With HSE12+SOC, we obtain for LiAlSn2O6 (space group No. 146) a calculated band gap E_g of 4.76 eV.